α-CsSnBr3, +2.4% biaxial strain in the (111) plane; DFT (PBEsol); energy relative to the unstrained structure 3.099 meV per atom; average in-plane stress (tensile positive) 0.544 GPa
SnGeO4 (Cmmm, orthorhombic), +2.4% uniaxial strain along [010], other dimensions held; PET-OMat-S (machine-learned potential); energy relative to the unstrained structure 7.161 meV per atom; uniaxial stress (tension positive) 8.150 GPa
ferroelectric orthorhombic ZrO2, +2.4% uniaxial strain along [100]; r2SCAN meta-GGA; energy relative to the unstrained structure 5.479 meV per atom; uniaxial stress (tension positive) 6.468 GPa
cadmium dolomite (MgCdC2O6), +3.6% shear strain between [1-100] and [0001]; MACE-MPA-0 (machine-learned potential); energy relative to the unstrained structure 1.622 meV per atom; shear stress 1.343 GPa
Ga3Al3As5Sb (P3m1, trigonal), -1% biaxial strain in the (0001) plane; PET-OMat-S (machine-learned potential); energy relative to the unstrained structure 2.121 meV per atom; average in-plane stress (tensile positive) -1.409 GPa
LaNbO4 (I41/a, tetragonal), +1% biaxial strain in the (001) plane; PET-MAD-S 1.6+D3(BJ) (machine-learned potential); energy relative to the unstrained structure 2.006 meV per atom; average in-plane stress (tensile positive) 2.297 GPa
SnPtSe4, 2D form, +1% biaxial strain in its plane; PET-MAD-S 1.6 (machine-learned potential); energy relative to the unstrained structure 2.231 meV per atom; mean in-plane 2D stress (positive = tensile) 0.846 N/m
Zn6S5Se (P-4m2, tetragonal), +4.5% uniaxial strain along [110]; r2SCAN meta-GGA (remark: doubtful: it includes the strain energy of another functional's geometry); energy relative to the unstrained structure 5.557 meV per atom